Calculated properties

When substitutional cobalt in face-centered cubic Ru (1 in 27) is calculated with PBEsol, the lattice constant a is 3.757 Å, the mean distance from the doped site to its 12 nearest neighbours is 2.645 Å and the change in volume per atom is -0.827 %.